Computed values

free-standing (001) slab of polar orthorhombic (Pca21) Hf₀.₅Zr₀.₅O₂ with 8 cation layers, slab with 2 O replaced per side in a 26 Å² cell (2 F per replaced atom), c as the polar axis, Hf planes alternating with Zr planes, positive/negative faces defined as cut by r2SCAN on r2SCAN+rVV10 geometries (remark: not checked against measurements; the film left that phase as it relaxed, and what it became depends on the search; rough, as the bare film leaves this phase) => ΔE_rxn per O exchanged for 2 F (clean-slab reference, HF consumed, H₂O formed, negative if favored) -2.715 eV
free-standing (001) slab of polar orthorhombic (Pca21) ZrO₂ with 6 cation layers, P ∥ c, 2 H₂O(ads) per face and 1 H⁺ transferred (+ face → − face) per 27 Å² cell by r2SCAN on r2SCAN+rVV10 geometries (remark: not checked against measurements; rough, as the bare film leaves this phase) => E_ads(H₂O) per cell vs. the bare slab (negative = favourable) -6.067 eV
free-standing (011) slab of polar orthorhombic (Pca21) HfO₂ with 8 cation layers, polar axis along c, 3 H₂O adsorbed on each surface per 37 Å² cell by r2SCAN on r2SCAN+rVV10 geometries (remark: the same calculation in r2SCAN+rVV10 missed its lab check; includes the effect of the field from its faces' net charge; rough, as the bare film leaves this phase) => [E(slab + n H₂O) − E(bare slab) − n E(H₂O)]/n -1.153 eV